First-principles data

LiInGe2O6 (C2/c, no. 15) was studied in DFT-r2SCAN, where its formation enthalpy equals -1.93 eV/atom. Within the study of doping limits (r2SCAN+rVV10, against HSE06's band edges), ZnGaGeAs3 (Cm, no. 8) is found to have an n-type Fermi-level limit below EC of 0.15 eV and an EF − EV at the p-type doping limit of -0.22 eV. A (10-10)-oriented surface of wurtzite CdTe was studied in band alignment in G0W0 (on r2SCAN's bands), where its E_vac − E_VBM at the G0W0 level equals 6.32 eV and its depth of the G0W0 conduction band minimum below the vacuum level at the most stable surface equals 4.47 eV. Experiment gives CdTe (F-43m) an electron affinity of 4.28 eV (p-type). Experiment gives CdTe (phase not stated) an ionisation energy of 5.78 eV (photothreshold). Within DFT-r2SCAN, a (01-15)-oriented surface of Lu2Rh3Ge (R-3m, no. 166) is found to have an E_surf of 1.81 J/m2.